Within r2SCAN+rVV10, cubic AcH2(110)/monoclinic BaBiO3(10-1) (remark: this method failed a lab check: work of separation) is found to have a work of separation of 3.35 J/m².
Within r2SCAN+rVV10, P-3m1 TiTe2(0001) on Im-3m V(110) is found to have a work of separation of 1.98 J/m², a shortest distance across of 2.64 Å and a contact potential of 0.0569 eV.